non-crystalline HfO₂ with 6.7 F atoms per square nanometre, ligand transfer F* + GeCl4 → Cl* + GeFCl3, which hands Cl to a top Hf atom (originally bonded to 5 F and 1 O), 1.19 nm² cell by RPBE//r2SCAN+rVV10 (remark: r2SCAN+rVV10 missed its lab check on barriers; one patch of a glass that a learned potential made; the barrier may be largely the molecule's release from another site; the surface is metastable, as it has a lower form) → reaction barrier with respect to the adsorbed reactant 0.58 eV, saddle-point energy relative to the separated reactants 0.94 eV, reverse activation barrier relative to the adsorbed products 0.39 eV, overall energy barrier, desorption included (largest energy rise from any state to any later state) 0.94 eV
anatase TiO₂ (I4₁/amd), diffusion of interstitial K, path: the lowest for long-range travel, charge +1 by GGA-PBEsol (remark: not checked against measurements) → minimum eigenvalue of ΔPij = Pij(saddle) − ⟨Pij(ground state)⟩, averaged over orientations, P being the elastic dipole tensor (positive for expansion) -7.2 eV, intermediate principal component of the activation elastic dipole, saddle point minus orientation-averaged ground state (positive if it expands the crystal) 1.9 eV, ΔP_max, largest principal elastic dipole of the transition state after subtracting the orientation-averaged ground-state dipole (positive for dilatation of the crystal) 19.2 eV
one N atom on free-standing graphene with a trivacancy by r2SCAN+rVV10 (remark: r2SCAN+rVV10 missed the one such barrier measured; the atom falls into the opening, which then holds it; a hop in from further out wasn't calculated; leaving the opening costs more) → activation energy for crossing the sheet from the site where it lands 0.00 eV
otherwise H-covered Si(001)-2×1, band of the antisymmetric B-H stretch of BH2 bonded to two Si (one mode per cell) at the reacting site after the step BH3(g) → BH2* + H* (at neighbouring atoms of two dimers in one row (bare Si and bare Si)), 2.4 nm² cell by rev-vdW-DF2 (remark: the product may have lower forms) → mean bond distance of the stretching bonds 1.200 Å
CuAl₂ (I4/mcm), F atoms randomly occupying interstitial sites, 11.9 per 100 lattice sites by r2SCAN on PBEsol geometries (remark: a cell changed shape, which a film might not allow) → density of states at the Fermi level 0.24 states/(eV atom)
Au(111) surface carrying 3.4 adsorbed oxygen atoms per nm², with no termination before adsorption, 0.87 nm² cell by RPBE//r2SCAN+rVV10 (remark: a rebuilt layer, which a real surface needn't reach; r2SCAN+rVV10 missed its lab check on level shifts) → work function 5.40 eV, work function change relative to the unmodified surface 0.41 eV
In-Ga-O in the amorphous phase (In:Ga at. ratio 1:2), O atom (bonded to 1 In and 2 Ga; 2.77 Å from the defect) at interstitial H (charge -1; as H on metal; nearest metals Ga at 1.6 Å, In at 1.9 Å, Ga at 2.9 Å, Ga at 3.3 Å and In at 3.6 Å) by HSE06 on r2SCAN geometries (remark: such values missed their lab check; a learned potential made the glass; usually not the lowest form at this charge) → oxygen-17 quadrupolar coupling C_Q 5.20 MHz
the reaction H2O2* → 2 OH* on Ir(111) precovered with 9.7 O per nm², 1.03 nm² cell by r2SCAN+rVV10//rev-vdW-DF2 (remark: the same calculation in rev-vdW-DF2 missed its lab check on clean surfaces' barriers; a structure isn't fully relaxed; the layer rearranges into a higher form than its reference, and a lower one may exist; the search may have missed a lower arrangement of the layer; any barrier to entering the layer is left out) → apparent activation barrier, referenced to the gas-phase reactant -0.35 eV
amorphous InGaZnO4 with 6.9 OH per nm², band of the wag of CH2 bonded to C and N (mixed with the umbrella of CH3 bonded to C; 2 modes per cell) at the reacting site before the step O-H* + O-SiH2(NEt2)* → (O)2SiH2* + HNEt2 (earlier: SiH2(NEt2)2 binds at O-H and loses NEt2 as HNEt2), 1.2 nm² cell by r2SCAN+rVV10 (remark: not checked against measurements; one small patch, and a learned potential made the glass) → absolute IR intensity A per cell (E-field perpendicular to the surface) 8.6 km/mol
pristine C54 TiSi₂(001), C atom (bonded to 3 H and N; one of 8 alike) of intact adsorbed Zr(NMe2)4, coverage 0.64 per nm² by RPBE ΔSCF on r2SCAN+rVV10 geometries (remark: not checked against measurements; the thin slab distorts; the surface is metastable, as it has a lower form; a bond of the surface opens) → core-level C 1s binding-energy shift (relative to C bonded to 3 H and N in gaseous Zr(NMe2)4, a mean over 8 such atoms, after adding the adsorbate-free surface's work function) -1.31 eV
4H-SiC (P63mc), Be on Si's site next to vanadium (V, which isn't a vacancy) on Si's site, 4H polytype, charge 0, spin 1/2, on the hexagonal site of Si and the quasi-cubic site of Si, about C1 symmetry, nucleus: Si with 4 C at 1.86 to 1.90 Å, 1.86 Å from the atom with the most spin, the 3rd highest in isotropic coupling's size of 3 such by PBEsol on HSE06 geometries → N↑ − N↓ in the atom's Voronoi cell 0.006 electrons
HI adsorbed at 6.7 I nm⁻² precoverage on the Ni-terminated δ-Ni₂Si(100) surface (axes b<a<c), 1.05 nm² cell by r2SCAN+rVV10//rev-vdW-DF2 (remark: the same calculation in rev-vdW-DF2 missed its lab check on clean surfaces) → binding energy to the surface (negative if bound) -0.44 eV, shift in adsorption energy vs. the clean surface (positive if weaker) 0.44 eV
non-crystalline Ga₂O₃, O atom (bonded to 3 Ga at 1.81 to 2.25 Å), defect-free, quenched sample 8 by r²SCAN (remark: such values missed their lab check; a learned potential made the glass) → oxygen-17 quadrupolar coupling C_Q 5.59 MHz, asymmetry parameter of the nuclear quadrupole interaction 0.40
the reaction Co(iPr-amd)2* → Co(CH3CH(CH2)NC(CH3)NCH(CH3)CH3)(iPr-amd)* + H* on Co/Si-terminated CoSi(100) precovered with 3.8 I per nm², 1.56 nm² cell, iPr-amd: N,N'-diisopropylacetamidinate by harmonic transition-state theory on RPBE//rev-vdW-DF2 (remark: the barrier may be too high, as the path starts above the reactants' lowest state; the search may have missed a lower arrangement of the layer; may be too fast, as any rise to the separated fragments isn't counted; may be bound too weakly, as this method favours another spin; the reactant is unbound in this method, so this means little) → log10 of the forward rate constant in s⁻¹ at 200 °C -2.8, log10 of the forward rate constant in s⁻¹ at 300 °C -0.2, log10 of the forward rate constant in s⁻¹ at 400 °C 1.6
unsupported 6-cation-layer ZrO₂ (-111) slab cleaved from the monoclinic P21/c phase, with 2 H2O taken up on each face, doped with 1 Sr for Zr and 1 O vacancy per 44 Å² cell, dopants in the second cation layer by one-shot HSE06 on r2SCAN+rVV10 orbitals and geometries (remark: not checked against measurements; sensitive to the arrangement of H; the k-mesh can miss a band edge) → ionization potential (IP) at the face nearest the dopants 6.76 eV, ionization energy at the surface far from the dopants 7.38 eV, electron affinity (E_vac − EC), near-dopant face 1.69 eV, surface electron affinity on the side of the slab furthest from the dopant atoms 2.30 eV, theoretical band-gap energy (counting any surface states) 5.1 eV
α-GaN, Mn_Ga-Zn_Ga associate, charge 0, spin 3/2, about Cs symmetry, nucleus: Ga with 4 N at 1.91 to 2.00 Å, 3.2 Å from the atom with the most spin, mean of 2 alike by DD-PBE0 on HSE06 geometries (remark: the isotropic part lacks core polarization) → isotropic hf interaction constant a of ⁶⁹Ga 25.1 MHz, b(⁶⁹Ga) (axial hf term, A∥ = a + 2b) 1.59 MHz
hydroxylated (101) face of α-cristobalite SiO₂ with 4.9 OH nm⁻² present as single silanols, band of the torsion of OH bonded to Si (one mode per cell) at the reacting site after the step O-H* + Mo(NMe2)4 → O-Mo(NMe2)3* + HNMe2, 1.6 nm² cell by rev-vdW-DF2 (remark: not checked against measurements; the product may have lower forms) → absolute IR intensity A per cell (E-field perpendicular to the surface) 4.0 km/mol
V_O near the a-SiO₂/β-Ga₂O₃(-201) interface, 1.0 Å into the β-Ga2O3 from interface 1, at a site bonded to 3 Ga + 1 Si, Fermi level at the VBM of β-Ga2O3, against O2 molecules by HISS (remark: one site in one model; not checked against measurements) → defect formation energy in charge state +1 2.26 eV, defect formation energy in charge state 0 6.47 eV
Ga-Zn-O in the amorphous phase (Ga:Zn at. ratio 1:1), O atom (neighbours Ga at 1.83 Å (which has 4 O), Zn at 1.91 Å (4 O), Zn at 1.94 Å (3 O); 3.03 Å from the defect) at an O vacancy (charge 0; the missing O was bonded to 1 Ga and 2 Zn; nearest metals Ga at 1.5 Å, Zn at 1.6 Å, Zn at 1.8 Å, Zn at 2.9 Å and Zn at 3.8 Å) by r2SCAN with half a core hole (remark: such values missed their lab check; a learned potential made the glass) → O K-edge onset energy relative to that of the same atom in the defect-free cell -0.45 eV, O K-edge absorption centroid shift relative to the same atom without the defect -0.16 eV
Si–N bond cleavage in the silicon nitride cluster model Si(NH₂)₂(OH)-N(SiH₃)₂ by HF with H₃PO₄ in aqueous solution, 3 further explicit waters, etchant at 1 mol/L, its parts already together, associative path by PBE0-D3(BJ)/SMD//B3LYP-D4 (remark: this method missed its lab check) → Gibbs free energy change at 25 °C on going from the separated reactants to transition state 4 (breaking of the Si-O bond) -49.2 kJ mol⁻¹, Gibbs free energy of the fourth intermediate (adduct) relative to the separated reactants at 25 °C -73.9 kJ mol⁻¹, Gibbs energy of the fifth transition state relative to the separated reactants (Si-O forms, 25 °C) -44.9 kJ/mol, ΔG(INT5, adduct) at 25 °C relative to separated reactants -73.0 kJ mol⁻¹, Gibbs energy of the sixth transition state relative to the separated reactants (2 H transfers, 25 °C) -50.1 kJ/mol, relative Gibbs energy of adduct IM6 at 25 °C (separated reactants = 0) -69.9 kJ mol⁻¹
SiO₂/GaN stack with interfaces on the polar GaN faces, Ga atom (bonded to 1 O at 1.89 Å and 3 N at 1.91 to 2.00 Å; bonded to the added O; 1.3 Å into the GaN from the interface at the N face (000-1) of GaN) at an N dangling bond (backed by three Ga) with O in place of the N (charge 0; 1.0 Å into the GaN from the interface at the N face (000-1) of GaN) in a stack by r2SCAN ΔSCF on HSE06 geometries (remark: atoms' shifts narrowly missed their lab check; one small model of the interface) → Ga 2p XPS peak shift towards higher binding energy from the mean peak position inside defect-free GaN 0.63 eV
bixbyite In₂O₃, Ga_In-Mg_In associate, charge 0, spin 1/2, on the In site with 6 O at a mean 2.18 Å and the In site with 6 O at a mean 2.19 Å, about C1 symmetry, nucleus: In with 6 O at 2.18 to 2.20 Å, 3.78 Å from the atom with the most spin by HSE (remark: a lower, rearranged state exists) → quadrupolar coupling constant CQ of ¹¹⁵In 151 MHz, nuclear quadrupole coupling asymmetry η 0.14, N↑ − N↓ in the atom's Voronoi cell -0.002 electrons, PAW-sphere s spin population of the atom -0.001 electrons, atomic p spin population ρp (PAW sphere) -0.001 electrons
freestanding ZrO₂ membrane with (010) faces and 6 cation layers, derived from the polar oIII polymorph (Pca2_1), polar axis c, with 4 H2O taken up on each face per 27 Å² cell by r2SCAN+rVV10 (remark: not checked against measurements; some molecules are loosely bound and turn easily; sensitive to the arrangement of H) → magnitude of the vacuum-level offset between the two faces 0.02 eV
IrO₂ (P4₂/mnm), Fe_O by r²SCAN → net Bader charge of iron 1.02 e, Fe magnetic moment 3.08 μB, relaxation volume ΔV_rel 7.3 Å³, nearest Fe–O separation 2.03 Å, nearest Fe–Ir separation 2.28 Å